hcp yttrium, (0001) biaxial strain, ε = -1.2%; r²SCAN (remark: without LO-TO splitting); ω<sub>max</sub>(Γ): 156 cm-1